DFT results

Compound & Space group & System & Theory & Remark & Result \\
\hline
vacancy-ordered double perovskite rubidium hexabromotellurate(IV) & Fm-3m, no. 225 & in the unit cell of Cs$_{2}$TeBr$_{6}$ & PBEsol+SOC & - & hole effective mass (harmonic mean over directions) 2.048 m0 \\
Mg$_{2}$Cd$_{2}$Se$_{3}$Te & Pm, no. 6 & - & SCAN & - & hole effective mass (harmonic mean over directions) 0.354 m0 \\
Cd$_{3}$HgZn$_{2}$Se$_{6}$ & Cm, no. 8 & - & DFT (r2SCAN) & - & hole effective mass (harmonic mean over directions) 0.205 m0; highest phonon frequency at q = 0 for the cell used in the calculation 218.4 cm-1; ΔH$_{mix}$ relative to Hg$_{2}$ZnSe$_{3}$ (P3m1) and Cd$_{2}$ZnSe$_{3}$ (P3m1) 1.429 meV atom⁻¹ \\
AlSiS$_{3}$ & C2/m, no. 12 & - & r2SCAN+D3(BJ) & - & hole effective mass (harmonic mean over directions) 0.850 m0; highest phonon frequency at q = 0 for the cell used in the calculation 580.1 cm-1 \\
MgCd$_{2}$S$_{3}$ & P3m1, no. 156 & +1.2% equibiaxial strain in (0001) & WC & - & hole effective mass (harmonic mean over directions) 0.395 m0 \\
CaPdO$_{3}$ & P6$_{3}$22, no. 182 & - & DFT-PBEsol & doubtful & hole effective mass (harmonic mean over directions) 2.915 m0 \\
RbKCa$_{2}$As$_{2}$ & P4mm, no. 99 & - & hybrid DFT (HSE06) & doubtful & hole effective mass (harmonic mean over directions) 1.212 m0 \\
SrThBr$_{6}$ & C2/m, no. 12 & - & optB86b-vdW & doubtful & hole effective mass (harmonic mean over directions) 2.403 m0 \\
KNa$_{2}$P & Fm-3m, no. 225 & - & DFT-PBEsol & - & hole effective mass (harmonic mean over directions) 0.306 m0; shear modulus (VRH average) 15.15 GPa; Hill Young's modulus E$_{H}$ 37.87 GPa; elastic constant C$_{11}$ 42.03 GPa; elastic constant C$_{12}$ 16.87 GPa \\
CsK$_{2}$Nb$_{3}$O$_{9}$ & P3m1, no. 156 & - & DFT (LDA) & - & hole effective mass (harmonic mean over directions) 1.737 m0 \\
ScInGaAl$_{3}$P$_{6}$ & P3, no. 143 & - & r2SCAN-L & - & hole effective mass (harmonic mean over directions) 0.841 m0; ΔH$_{mix}$ relative to In$_{2}$GaAl$_{3}$P$_{6}$ (P31m) and Sc$_{2}$GaAl$_{3}$P$_{6}$ (P31m) 2.079 meV atom⁻¹ \\
RaIn$_{2}$Br$_{6}$ & R3, no. 146 & - & rev-vdW-DF2 & doubtful & hole effective mass (harmonic mean over directions) 3.037 m0 \\
BiSbSe2Te & Cm & - & vdW-DF3-opt1 & doubtful: the gap is so narrow that the bands may be inverted & hole effective mass (harmonic mean over directions) 0.151 m0 \\
CaSrSi & F-43m, no. 216 & - & TASK & - & hole effective mass (harmonic mean over directions) 0.800 m0 \\
CaGa2S2Se2 & Cccm & - & optB88-vdW & - & hole effective mass (harmonic mean over directions) 0.679 m0 \\
zinc silicon nitride (ZnSiN$_{2}$) & R-3m, no. 166 & - & TASK & - & hole effective mass (harmonic mean over directions) 0.625 m0 \\
AgHfNbO$_{5}$ & C2/c, no. 15 & - & DFT-PBEsol & doubtful & hole effective mass (harmonic mean over directions) 4.095 m0 \\
In$_{2}$Al$_{4}$As$_{3}$PSb$_{2}$ & C2, no. 5 & - & optB88-vdW & - & hole effective mass (harmonic mean over directions) 0.134 m0 \\
Mg$_{2}$Zn$_{3}$S$_{2}$Te$_{3}$ & R3m, no. 160 & - & DFT-PBEsol & - & hole effective mass (harmonic mean over directions) 0.279 m0; shear modulus (VRH average) 18.84 GPa; Hill Young's modulus E$_{H}$ 50.22 GPa; elastic constant C$_{11}$ 81.38 GPa; elastic constant C$_{12}$ 35.53 GPa \\
BeZn$_{2}$CdSe$_{4}$ & P-42m, no. 111 & - & MN15-L & - & hole effective mass (harmonic mean over directions) 0.362 m0 \\
Al$_{6}$As$_{5}$Sb & P3m1, no. 156 & - & LAK & - & hole effective mass (harmonic mean over directions) 0.301 m0 \\
magnesium metasilicate (MgSiO$_{3}$) & P2$_{1}$/m, no. 11 & - & mTASK & doubtful & hole effective mass (harmonic mean over directions) 5.071 m0 \\
Cd$_{2}$Zn$_{2}$SSe$_{3}$ & Amm2, no. 38 & - & DFT (LDA) & - & hole effective mass (harmonic mean over directions) 0.165 m0; highest phonon frequency at q = 0 for the cell used in the calculation 292.0 cm-1 \\
In$_{3}$AsS$_{3}$ & Cm, no. 8 & - & DFT-PBEsol & doubtful: the gap is so narrow that the bands may be inverted & hole effective mass (harmonic mean over directions) 0.637 m0 \\